Calculated properties

| Compound | System | Method | Result |
|---|---|---|---|
| aqueous [MoOF2(OH)3]²⁻ | octahedral, doublet | B3LYP-D4/C-PCM with no outer waters | shortest bond length from Mo to F 2.029 Å; longest bond length from Mo to F 2.094 Å; bond length from Mo to oxo 1.713 Å; shortest bond length from Mo to hydroxide 1.990 Å; longest bond length from Mo to hydroxide 2.055 Å |
| [MoF6(H2O)] in aqueous solution | capped trigonal prismatic, singlet | B3LYP-D4/C-PCM with no outer waters | shortest bond length from Mo to F 1.857 Å; longest bond length from Mo to F 1.869 Å; bond length from Mo to water 2.244 Å |